Formula, Space group, System, measured, Theory, Remark, Result
Ca-Zn-In compound Ca₄Zn₃In, I4/mmm, "(100) surface, 5.2 Å thick film", -, PBEsol, -, vacuum work function 3.00 eV
Ga₄As₃Sb, I-42m, -, "GaAs0.75Sb0.25 (alloy, F-43m): band gap 1.08 eV (film, 300 K, photoemission)", r2SCAN+D4, -, calculated widest gap in the density of states around EF 0.725 eV; calculated gap between the highest occupied and lowest unoccupied levels 0.725 eV
Ca₂VN₃ (calcium vanadium nitride), Cmc2₁, "nitrogen-site phosphorus (P_N) (4-fold site), substitution level 1/18", -, LDA, -, calculated widest gap in the density of states around EF 1.733 eV; calculated gap between the highest occupied and lowest unoccupied levels 1.733 eV
NbO₂I, Pnma, -, -, rev-vdW-DF2, -, median optical transition energy E_med 4.305 eV
Ca4N2BrI, R-3m, -, -, rev-vdW-DF2, doubtful: it includes the strain energy of another functional's geometry, E_form -1.54 eV/atom
Sc-Ag-Zn compound ScAgZn₄, P6₃mc, -, -, r2SCAN-L, doubtful: it includes the strain energy of another functional's geometry, enthalpy of mixing ΔH_mix from the P63/mmc end members ScZn₂ and AgZn₂ -7.292 meV/atom
Zr₂Sn₂PtS₁₀ (zirconium tin platinum sulfide), P3m1, "neutral sulfur-site vacancy (V_S) (site 7 of 10), 45-atom cell, μi = μi(pure element)", -, rev-vdW-DF2, -, defect formation enthalpy ΔHf 1.58 eV
W-Mo-Al compound WMo₄Al, P-1, -, -, WC, -, density of states N(E) averaged over approximately EF ± 0.4 eV 0.592 states/eV per atom
Au-In-Sn compound Au₈InSn₂, C2/m, "(100) surface, 7.4 Å thick film", -, HSE06, -, calculated band gap 0.00 eV
SrSc4Zn5, P4/mmm, "(110) surface, 4.8 Å film", -, PBEsol, -, vacuum work function 3.38 eV
K₂SeSO₈, P1, -, -, HSE06, doubtful: it relaxed to a cell whose proportions differ from the given one's by over 8%, calculated band gap 5.95 eV
ScRhPtSn, I-4m2, "Co substituting for Rh, 1 in 8", -, r2SCAN+rVV10, -, density of states N(E) averaged over approximately EF ± 0.4 eV 0.428 states/eV per atom; spin polarisation near the Fermi level 4.70 %; total spin moment per cell 1.74 μ_B; largest local spin magnetic moment μ_spin 1.637 μ_B
Pb₇Se₃Te₄, P1, "neutral tellurium-site vacancy (V_Te) (site 1 of 4), 42-atom cell, μi = μi(pure element)", -, AM05, doubtful: it includes the strain energy of another functional's geometry, defect formation enthalpy ΔHf 2.07 eV
Nb₂CSi, P6₃/mmc, -, -, PET-OMAD-S (machine-learned potential), -, c44 172.8 GPa; VRH Poisson's ratio 0.276; longitudinal sound speed in the polycrystalline material 7.023 km s⁻¹; aggregate shear-wave velocity VS 3.909 km s⁻¹; Debye temperature from elastic constants 541.5 K
Ni8PdAuSn2, P-1, -, -, PET-OMat-S (machine-learned potential), -, volume per atom 13.2 A^3/atom
famatinite (Cu₃SbS₄), -, -, -, SOGGA11, -, density of states N(E) averaged over approximately EF ± 0.4 eV 0.296 states/eV per atom